r²SCAN run on ScPdNi₄ [F4̄3m], uniaxial [110] strain of -1.5% finished: density ρ = 8.558 g/cm³, mean nearest-neighbour distance = 2.480 Å, shortest Pd–neighbor distance in the first coordination shell = 2.752 Å, longest Pd bond length in the first coordination shell = 2.918 Å, mean ε_trans = 0.449 %
PBEsol run on LiHfIrGe [F4̄3m], strained +3% in shear between [001] and [110] (remark: without LO-TO splitting) finished: ω_max(Γ) = 418 cm-1
r2SCAN+D3(BJ) run on SrZrSi2O7 [C2] finished: lowest optical phonon frequency at Γ (imaginary shown as negative) = 57.54 cm-1, ε∞ (isotropic average) = 3.192, orientationally averaged refractive index in the long-wavelength limit = 1.786
r2SCAN+rVV10 run on Co2MnNiB2 [Fmm2] finished: net magnetization = 1.1 μ_B/atom
LDA run on Sc6CoRu3Ni2 [I4mm] (remark: doubtful: it includes the strain energy of another functional's geometry) finished: enthalpy of formation = -0.5 eV/atom
PET-OMat-S (machine-learned potential) run on orthorhombic NiSi [Pnma], +3% biaxial strain parallel to (001) finished: strain energy = 15.18 meV/atom, mean in-plane normal stress in the tension-positive convention = 6.504 GPa
MACE-MPA-0 (machine-learned potential) run on Rh₂ZnAl [Fm3̄m], +2% strain along the [001] axis, no transverse cell relaxation (remark: without LO-TO splitting) finished: ω_max(Γ) = 269 cm-1
HSE06 run on Lu₃CuO₆ [P1̄], +3% strain along the [100] axis, no transverse cell relaxation (remark: doubtful: two programs disagree under PBEsol) finished: calculated band gap = 2.0 eV
r2SCAN+rVV10 run on MoCr₇ [I4/mmm] (remark: doubtful: a missing or small moment may come from starting with too little spin, or none) finished: enthalpy of formation = 0.3 eV/atom
optPBE-vdW run on HgSc₂SeTe₃ [P1] finished: average volume per atom = 36 Å³ per atom
rVV10 run on ordered TaSe₀.₇₅S₁.₂₅ [P3m1] finished: K0 = 45 GPa
SCAN run on CaMgPd₆ [P4/mmm] (remark: doubtful: it includes the strain energy of another functional's geometry) finished: enthalpy of formation = -0.5 eV/atom